{"formula": "Mo vacancy in a stack of amorphous Al2O3 between Mo(110) electrodes with 6.2 more O per nm²", "case": "in the electrode's outer plane at interface 1, at a site bonded to 6 Mo + 3 O, 8.9×10¹³ per cm²", "xc": "r²SCAN", "remark": "one site in one model", "shortest distance across the vacancy, O-Mo [Å]": 2.06}